DFT results

We ran r²SCAN+rVV10 on AgIn3Te2Se3 (space group P1) and found that its calculated bandgap is 1.0 eV.

We ran r2SCAN on Bi2PdO4 (space group No. 130) and found that its formation enthalpy is -1.1 eV per atom.

When copper(I) perrhenate (space group No. 82) is calculated with HSE06, the calculated Eg^dir is 2.76 eV.

When NaTlAg3Bi3Cr16O56 (space group No. 79) is calculated with r2SCAN, the formation enthalpy is -1.6 eV per atom.

We ran r2SCAN on RbInMo8O16 (space group No. 2) and found that its formation enthalpy is -2.0 eV per atom.

We ran r2SCAN on AcPdH3 (space group Pm-3m) and found that its volume is 12 Å3/atom.

We ran r2SCAN on Zr3TaN4(01-15) surface (space group No. 166) and found that its surface energy σ is 1.7 J/m².

We ran r2SCAN on ZnGa2SnN4(230) surface (space group No. 31) and found that its surface energy σ is 1.7 J/m².

We ran RPBE on the (211) surface of LiRh2Si2 (space group P4/mbm) (slab: large) and found that its RPBE adsorption energy of H is -0.23 eV, its RPBE adsorption energy of S is -1.43 eV and its hydrogen adsorption energy minus sulfur adsorption energy calculated with the RPBE functional is 1.21 eV.

When Sc2ZrO (space group Cmmm) is calculated with r2SCAN, the Wulff shape elongation is 1.03, the equilibrium crystal shape (ECS) flatness is 1.07, the relative area of the most exposed facet family in the Wulff construction is 29 %, the area-weighted mean surface energy from the Wulff construction is 1.46 J/m², the formation energy of a 5 nm nanoparticle is -1.371 eV per atom and the sphericity of the Wulff shape is 0.95.

When ScZr5N6 (space group C2/m) is calculated with r2SCAN, the net spin moment is 0.0 Bohr magnetons per atom.

We ran r²SCAN+U+rVV10 on the (0001) surface of TlNi2GeO3(AsO4) (space group P31c) and found that its surface energy σ is 0.8 J/m².

We ran HSE06 on KNa11Rh6F36 (space group No. 150) and found that its formation enthalpy is -2.3 eV per atom.

We ran r2SCAN on AgBi8Sc7(BO3)16 (space group No. 2) and found that its volume is 11 Å3/atom.

We ran HSE06 on lithium hexafluorostannate (space group No. 162) and found that its calculated bandgap is 7.7 eV.

We ran r2SCAN on Sc4S4Br (space group I4/m) and found that its density ρ is 3.57 g/cm3, its E_compound − E_competing phases is 43 meV atom⁻¹, its cohesive energy is 5.35 eV per atom and its density of states at the Fermi energy is 0.36 per eV per atom.

When Fe5GaB2 (space group No. 140) is calculated with r2SCAN, the incompressibility is 183 GPa.

We ran r2SCAN on TaIr8 (space group I4/mmm) and found that its net spin moment is 0.0 Bohr magnetons per atom.

We ran r²SCAN+rVV10 on YRu2Sb (space group Fm-3m) and found that its formation enthalpy is -0.5 eV per atom.

When Mg3Ti4ReN8 (space group No. 166) is calculated with r2SCAN, the volume is 10 Å3/atom.

We ran HSE06 on Sr4GeSi3O8(OH)8 (space group No. 5) and found that its calculated bandgap is 6.5 eV.

We ran HSE06 on Ba2PI (space group R-3m) and found that its calculated bandgap is 1.9 eV.

When RuAl6 (space group No. 63) is calculated with r2SCAN, the net spin moment is 0.0 Bohr magnetons per atom.

We ran r²SCAN+rVV10 on K3Au (space group No. 63) and found that its formation enthalpy is -0.1 eV per atom.

We ran r²SCAN+rVV10 on BaSn2Te2 (space group P-3m1) and found that its formation enthalpy is -0.8 eV per atom.

We ran PET-MAD corrected by r²SCAN+rVV10, by classical dynamics on YAgTe2 (space group P3m1) (element: Ag, temperature: 600, vacancies: 0) and found that its base-10 logarithm of the tracer self-diffusion coefficient of silver at 600 K with no defects introduced (value or upper bound) is -5.27 log₁₀ of cm²/s, its log₁₀ Ag-ion conductivity (or upper bound) of the defect-free crystal at 600 K from MD with a DFT-corrected potential is -0.77 S/cm and its Ag diffusion activation energy Ea (pristine crystal, MD with a DFT-corrected MLIP) is 0.21 eV.

We ran r²SCAN+rVV10 on TlTiSbO6 (space group No. 149) and found that its density ρ is 7.14 g/cm3, its E_compound − E_competing phases is 34 meV atom⁻¹ and its cohesive energy is 4.99 eV per atom.

When barium cuprate(131) surface (space group No. 63) is calculated with r²SCAN+U, the surface energy σ is 0.8 J/m².

When Cu2HgSiSe3S (space group No. 8) is calculated with r2SCAN, the rigidity modulus is 27 GPa and the E is 71 GPa.

We ran r2SCAN on Ti2Ni7 (space group C2/m) and found that its average vacancy-set energy is 1.62 eV.

When Sc2Ni3ZnSb3 (space group No. 156) is calculated with r²SCAN+rVV10, the density ρ is 7.11 g/cm3, the cohesive energy is 4.39 eV per atom and the density of states at the Fermi energy is 0.229 per eV per atom.

We ran r2SCAN on TaRe2 (space group I4/mmm) and found that its formation enthalpy is -0.2 eV per atom.